DFT results

interstitial palladium within the layer of free-standing single-layer 2H-MoS2 was studied in r2SCAN+rVV10 + spin-orbit coupling (remark: the same atoms are lower as another defect; such values missed their lab check), where its E(0/−) - E_VBM equals 1.60 eV, its E_CBM - E(0/−) equals 0.13 eV and its absolute (0/-1) transition level (vacuum level = 0) equals -4.53 eV. Bismuth substituting for yttrium in cubic yttrium oxide (on the 8a site with 6 O neighbours at a mean 2.28 Å) was studied in G0W0@r2SCAN + r2SCAN relaxation energies (remark: spin-orbit coupling matters here, and is left out; the host's gap may be too narrow; not converged with the cell's size; not checked against measurements), where its E(2+/0) - E_VBM equals 1.89 eV and its E(0/2−) - E_VBM equals 5.01 eV. adjacent S vacancies in the same plane of free-standing monolayer 1T-SnS2 was studied in dielectric-dependent range-separated hybrid r2SCAN (remark: such values missed their lab check), where its E(2+/+) - E_VBM equals 1.75 eV, its E_CBM - E(2+/+) equals 1.83 eV, its absolute (+2/+1) transition level (vacuum level = 0) equals -6.27 eV, its E(−/2−) - E_VBM equals 3.42 eV, its E_CBM - E(−/2−) equals 0.17 eV and its absolute (-1/-2) transition level (vacuum level = 0) equals -4.61 eV. Chromium in an interstitial position in B-tantalum pentoxide was studied in G0W0@r2SCAN + r2SCAN relaxation energies (remark: a lower state may be missing; less sure for a partly filled d or f shell; a charge may not be stable; the host's gap is unsure; not converged with the cell's size; not checked against measurements), where its E(+/0) - E_VBM equals 4.12 eV. Within DD-RSH-CAM + a hydrogenic model with r2SCAN's band mass, tantalum substituting for indium in c-indium oxide (on the 24d site with 6 O neighbours at a mean 2.19 Å) (remark: spin-orbit coupling matters here, and is left out; less sure for a partly filled d or f shell; the host's gap may be too wide) is found to have an E(2+/+) - E_VBM of 3.58 eV, an E_CBM - E(2+/+) of 0.10 eV, an E(+/0) - E_VBM of 3.65 eV and an E_CBM - E(+/0) of 0.03 eV. Within DD-RSH-CAM, Ti on Zn's site in ZnInGaO4 (space group R3m) (remark: less sure for a partly filled d or f shell; the host's gap may be too wide; this method missed its lab check) is found to have an E(2+/+) - E_VBM of 4.10 eV and an E_CBM - E(2+/+) of 0.37 eV. Germanium substituting for titanium in PZT 50/50 (Pb2ZrTiO6) (space group R3m, #160) was studied in r2SCAN with HSE06 band edges + a polaron self-interaction correction (remark: may be too deep; a charge may not be stable; the host's gap is unsure), where its E(+/0) - E_VBM equals 0.08 eV and its E_CBM - E(+/0) equals 3.80 eV. substitutional Si on the Hf site in freestanding 1T-HfS2 monolayer was studied in r2SCAN+rVV10 + spin-orbit coupling (remark: such values missed their lab check), where its E(0/−) - E_VBM equals 1.46 eV, its E_CBM - E(0/−) equals 0.10 eV, its absolute (0/-1) transition level (vacuum level = 0) equals -5.18 eV, its E(−/2−) - E_VBM equals 1.91 eV, its E_CBM - E(−/2−) equals -0.34 eV and its absolute (-1/-2) transition level (vacuum level = 0) equals -4.73 eV. Within DD-RSH-CAM, palladium substituting for silicon in 3C-silicon carbide (remark: less sure for a partly filled d or f shell) is found to have an E(2+/+) - E_VBM of 0.64 eV, an E_CBM - E(2+/+) of 1.80 eV, an E(+/0) - E_VBM of 1.15 eV, an E_CBM - E(+/0) of 1.30 eV, an E(0/−) - E_VBM of 1.68 eV and an E_CBM - E(0/−) of 0.76 eV. The complex formed by a monovacancy and a monovacancy in carbon (C) (space group Fd-3m, #227) (in its lowest form at each charge) was studied in HSE06 hybrid DFT (remark: the spin is unsure), where its E(0/−) - E_VBM equals 2.34 eV, its pressure coefficient of ε(0/-1) − EV equals -1 meV/GPa and its d(EC − ET)/dp, 0/-1 level equals 6 meV/GPa. Within HSE06 hybrid DFT, copper in an interstitial position in B-niobium pentoxide (remark: a lower state may be missing; a less sure level; less sure for a partly filled d or f shell; a charge may not be stable; an unsure finite-size correction; the carriers may be the host's own; the host's gap is unsure; this method missed its lab check) is found to have an E(5+/4+) - E_VBM of 0.15 eV and an E_CBM - E(5+/4+) of 4.02 eV. W monovacancy in a freestanding 2H-phase WS2 monolayer was studied in r2SCAN+rVV10 + spin-orbit coupling (remark: such values missed their lab check), where its E(+/0) - E_VBM equals -0.38 eV, its E_CBM - E(+/0) equals 2.09 eV, its absolute (+1/0) transition level (vacuum level = 0) equals -6.10 eV, its E(0/−) - E_VBM equals 0.89 eV, its E_CBM - E(0/−) equals 0.82 eV and its absolute (0/-1) transition level (vacuum level = 0) equals -4.84 eV.